With rev-vdW-DF2, we obtain for PH2(ads) → PH(ads) + H(ads) on NiAl(110) with mixed Al/Ni termination a P-H distance in the transition state (breaking bond) of 2.02 Å, a magnitude of the transition state's imaginary frequency (rigid slab) of 559 cm-1, a net Bader charge on the adsorbate in the transition state of -0.63 e and a zero-point correction to the forward barrier of -0.10 eV.
With r2SCAN+rVV10//rev-vdW-DF2, we obtain for the reaction Ta(N(CH3)2)2* → Ta(N(CH3)2)* + N(CH3)2* on Si-terminated TaSi2(10-12) (remark: the same calculation in rev-vdW-DF2 missed its lab check) an activation barrier from the adsorbed reactant of 0.66 eV.
Calculations on the reaction Ru(tmm)(CO)3 → C7H5O3Ru* + H* (by C-H scission; Ru(tmm)(CO)3 = tricarbonyl(trimethylenemethane)ruthenium) at a full inhibitor layer of trimethylamine (bound by NMe3 → C3H8N* + ½ H2; 3.2 per nm²) on bare Ru(0001) (1.57 nm² cell) with optB88-vdW//r2SCAN+rVV10 (remark: not checked against measurements) yield a transition-state energy (relative to the separated reactants) of 0.81 eV, an activation barrier (from the adsorbed state) of 1.60 eV, a shift of the transition-state energy by the inhibitor (inhibited less uninhibited surface, each at its best site) of 3.54 eV and a reaction energy (from the separated reactants to the adsorbed products) of 0.35 eV.
Calculations on an In atom (bonded to 5 O; 3.87 Å from the defect) at an O vacancy (charge +2; the missing O was bonded to 3 In; nearest metals In at 2.6 Å, In at 2.6 Å, In at 2.7 Å, In at 3.1 Å and In at 3.5 Å) in amorphous mixed oxide of indium, gallium and zinc in the atomic proportions 3:1:1 with LAK on r2SCAN geometries (remark: such values missed their lab check, which had only other elements; a learned potential made the glass) yield a quadrupole coupling C_Q of ¹¹⁵In of -140 MHz.
Calculations on CH3NH(ads) → CH3N(ads) + H(ads) on Al3Sc(111) with mixed Al/Sc termination with harmonic transition-state theory on r2SCAN+rVV10//rev-vdW-DF2 (remark: the same calculation in rev-vdW-DF2 missed its lab check on barriers) yield a log10 of the forward rate constant in s⁻¹ (200 °C) of 5.6, a log10 of the forward rate constant in s⁻¹ (300 °C) of 6.9, a log10 of the forward rate constant in s⁻¹ (400 °C) of 7.9 and a log10 of the backward rate constant in s⁻¹ (300 °C, per site at unit coverages) of -0.7.
With r2SCAN+rVV10, we obtain for a gain peak (mostly the antisymmetric C-H stretch of CH3 bonded to Si) in the infrared difference spectrum (after less before, reacting groups only, field normal to the surface, 20 cm-1 line width) of the step Ge-H* + SiMe3(NMe2) → Ge-SiMe3* + HNMe2 on 2×1-reconstructed (100) face of germanium with one hydrogen atom chemisorbed on every dimer atom (1.3 nm² cell) (remark: not checked against measurements; this method's intensities are noisy on Si and Ge, and weak ones by twofold or more; the product may have lower forms) an infrared intensity gained (per cell, as that of one line of the same height) of 13 km/mol.
With RPBE//r2SCAN+rVV10, we obtain for the etch step (*N)2(*NH)HfF + HF(g) + H2O(g) → (*N)2HfF2···*NH2 + H2O(g) (HF adding across the Hf-N back bond (to *NH), with H2O as the proton's relay; Hf in place of the reacting Si atom; the site also has a dative bond to *NH) on β-Si3N4(0001) with 6.0 NH2 and 6.0 NH per nm² (1.50 nm² cell) (remark: r2SCAN+rVV10 missed its lab check on barriers) an activation barrier (from the adsorbed state) of 0.44 eV, a transition-state energy (relative to the separated reactants) of 0.18 eV, a reverse barrier (from the adsorbed products) of 0.95 eV and an overall barrier (largest rise from any state to a later one, desorption included) of 0.44 eV.
Calculations on the complex formed by tungsten replacing hafnium and a hafnium vacancy defect in monoclinic HfO2 (P2_1/c) (charge -2, atom: O with 1 W at 1.77 Å and 1 Hf at 2.13 Å, 1.8 Å from the defect) with PBEsol ΔSCF on r2SCAN geometries (remark: such values missed their lab check) yield a core-level O 1s binding-energy shift (relative to the same site in the perfect crystal) of 0.36 eV and a core-level O 1s binding-energy shift (relative to the mean over O's sites in the perfect crystal) of 0.12 eV.
With r2SCAN ΔSCF on r2SCAN+rVV10 geometries, we obtain for an O atom (bonded to 2 H, and to Ti of the surface) of intact adsorbed H2O on bare (001) surface of C54-TiSi2 (coverage 0.64 per nm²) (remark: not checked against measurements; the thin slab distorts; the surface is metastable, as it has a lower form) a core-level O 1s binding-energy shift (relative to O bonded to 2 H in gaseous H2O, after adding the adsorbate-free surface's work function) of -1.79 eV, an initial-state part of the O 1s shift (relative to O bonded to 2 H in gaseous H2O, after adding the adsorbate-free surface's work function) of 2.02 eV and a final-state (screening) part of the O 1s shift (relative to O bonded to 2 H in gaseous H2O, after adding the adsorbate-free surface's work function) of -3.81 eV.
Calculations on an In atom (bonded to 6 O; 3.91 Å from the defect) at an O vacancy (charge 0; the missing O was bonded to 1 In, 1 Ga and 1 Zn; nearest metals In at 1.7 Å, Zn at 2.0 Å, Ga at 2.1 Å, Zn at 2.8 Å and Ga at 3.1 Å) in amorphous InGaZnO4 (cooled at 3 K/ps) with LAK on r2SCAN geometries (remark: such values missed their lab check, which had only other elements; a learned potential made the glass; it may ionize in a larger cell) yield a quadrupole coupling C_Q of ¹¹⁵In of 174 MHz.
Calculations on the reaction Rh(EtCp)(chd)(g) + 26 HCOOH(g) → Rh(s) + 39 CO(g) + 43/2 H2(g) + 13 H2O(g) (chd: 1,3-cyclohexadiene) with ωB97M-V with measured sublimation enthalpies (remark: this method missed its lab check) yield a reaction enthalpy at 298 K of 24.56 eV.
With transition-state theory on HSE06-D3(BJ)//r2SCAN+rVV10, we obtain for MoO2Cl2 adsorbed on a full inhibitor layer of (3-aminopropyl)triethoxysilane (bound by APTES + H* → SiC7H18NO2* + C2H6O; 1.4 per nm²), less one molecule per cell, on amorphous SiO2 with 4.1 OH/nm² (1.45 nm² cell, gas at 10 Pa) (remark: not checked against measurements; one patch of a glass that a learned potential made; the slab has a lower form; with estimated vibrations) a log10 of the equilibrium fractional coverage by the intact molecule, ignoring reactions (400 °C) of -5.0.
Calculations on Zr2Al (I4/mcm) (r2SCAN structure) with PBEsol + Boltzmann transport with a constant mean free path (remark: the same calculation in r2SCAN missed its lab check) yield an apparent carrier density from the size of the mean Hall coefficient at 295 K of 3.54 ×10²² cm⁻³ and a Hall mobility at 295 K per nm of mean free path of 1.44 cm²/(V s).
Calculations on the gas-phase dissociation c-C5F8 → C5F7 (SMILES F[C]1C(F)=C(F)C(F)(F)C1(F)F) + F (parent molecule: octafluorocyclopentene) with PBE0-D3(BJ)//ωB97X-D3(BJ) (remark: not checked against measurements) yield a bond dissociation energy at 0 K of 4.32 eV.
With DFT (PBEsol), we obtain for tetragonal (P42/nmc) HfO2 with Y on 12.5% of the cation sites and compensating vacancies on 3.12% of the O sites, with the dopants filling adjacent cation planes in turn, normal to the polar phase's a axis (stress-free, Hf28Y4O62 cell) (remark: the tetragonal cell is distorted, and is tetragonal only on average) a shortest edge of the pseudocubic cell of 5.079 Å, a middle edge of the pseudocubic cell of 5.109 Å and a longest edge of the pseudocubic cell of 5.146 Å.
Calculations on the reactant complex of the gas-phase reaction Hf(CH3CH2NCH3)4 + SiH3OH → Hf(CH3CH2NCH3)3(OSiH3) + CH3CH2NHCH3 (singlet; second reactant: a molecular model of a lone silanol, in its smallest model; surface modeled: silica) with ωB97X-D3(BJ) yield a Hf-N distance (bond that the reaction breaks) of 2.06 Å, a Hf-N Mayer bond order (bond that the reaction breaks) of 1.03, a H-O distance (bond that the reaction breaks) of 0.96 Å, a H-O Mayer bond order (bond that the reaction breaks) of 0.92, a Hf-O distance (bond that the reaction forms) of 2.23 Å and a Hf-O Mayer bond order (bond that the reaction forms) of 0.38.